Computed values

| compound | symmetry | functional | energy of formation [eV per atom] |
|---|---|---|---|
| ReGa3 | Cmmm | PBE | -0.08 |